Simulation summary

monoclinic HfO2 [P21/c], Mo on Hf's site, charge -2, spin 1, about C1 symmetry, nucleus: O with 3 Hf at 2.07 to 2.12 Å, 2.65 Å from the atom with the most spin by hybrid DFT (HSE06) (remark: this charge is never the stable one) → principal ¹⁷O hyperfine value (smallest in size) -16.4 MHz, principal ¹⁷O hyperfine value (middle in size) -17.5 MHz, principal ¹⁷O hyperfine value (largest in size) -25.3 MHz, core-polarization part of the isotropic ¹⁷O hyperfine coupling 2.08 MHz